Simulation summary

Formula, Space group, Case, Functional, Remark, Result
PdTeI, P42/mmc, -, HSE12, doubtful, density of states within about 0.4 eV of the Fermi level 0.186 states/eV per atom
MgNiGa, P-62m, -, r²SCAN+rVV10, -, density of states within about 0.4 eV of the Fermi level 0.472 states/eV per atom
Ni9PtCo2, "P4/mmm, tetragonal", "substitutional Cu on the Ni site (site 1 of 4), 5.56% Cu doping", WC, -, density of states within about 0.4 eV of the Fermi level 1.346 states/eV per atom; spin polarisation near the Fermi level -65.71 %; net spin moment of the cell 18.52 μB; largest spin moment on one atom 1.763 μB
SnPdPtRh, "Pmmm, orthorhombic", -, N12, -, density of states within about 0.4 eV of the Fermi level 0.826 states/eV per atom
Ta2SrNaO6, "Cmmm, orthorhombic", "neutral interstitial O, 30 atoms per supercell", HSE06, -, density of states within about 0.4 eV of the Fermi level 0.087 states/eV per atom
Zn7NiY2, "P-4m2, tetragonal", "neutral Zn vacancy (site 5 of 5), 30 atoms per supercell", TM, -, density of states within about 0.4 eV of the Fermi level 0.598 states/eV per atom
Hf4NiAl, P4/mcc, -, LDA, -, density of states within about 0.4 eV of the Fermi level 1.236 states/eV per atom
Ni8In2Bi, P4/mmm, "neutral Ni vacancy (site 3 of 3), 44-atom cell", BEEF-vdW, -, density of states within about 0.4 eV of the Fermi level 1.029 states/eV per atom
Al2WTi4C3, "R3m, rhombohedral", "neutral Ti vacancy (site 1 of 4), 40 atoms per supercell", HSE12s, -, density of states within about 0.4 eV of the Fermi level 0.268 states/eV per atom
Mg2Ge, "P31m, trigonal", "neutral Ge vacancy (site 2 of 2), 27 atoms per supercell", SCAN, -, density of states within about 0.4 eV of the Fermi level 0.268 states/eV per atom
Co3MnLa2As4, "P-4m2, tetragonal", "substitutional Ge on the As site (site 2 of 3), 1 out of 16", r²SCAN+rVV10, "not the ground state; doubtful: the cells may differ in a second way, such as a distortion that only some of them made, so their differences needn't come from the stated change", density of states within about 0.4 eV of the Fermi level 0.465 states/eV per atom; spin polarisation near the Fermi level -19.88 %; largest spin moment on one atom 3.997 μB
SnNi2La2, "P4/mbm, tetragonal", "neutral La vacancy, 30 atoms per supercell", MS-B86bl, -, density of states within about 0.4 eV of the Fermi level 0.723 states/eV per atom
Zr8Cr3Pt, C222, -, PBEsol, -, density of states within about 0.4 eV of the Fermi level 1.408 states/eV per atom; spin polarisation near the Fermi level -1.15 %; largest spin moment on one atom 1.455 μB
Co3Ta, "I4/mmm, tetragonal", "substitutional Ni on the Co site (site 3 of 3), 1 out of 24", r²SCAN+rVV10, -, density of states within about 0.4 eV of the Fermi level 1.042 states/eV per atom
Mo3TaS4Te4, "Pm, monoclinic", -, vdW-DF2, -, density of states within about 0.4 eV of the Fermi level 0.314 states/eV per atom
Pt4CaSi2, "P42/mnm, tetragonal", -, AM05, -, density of states within about 0.4 eV of the Fermi level 0.420 states/eV per atom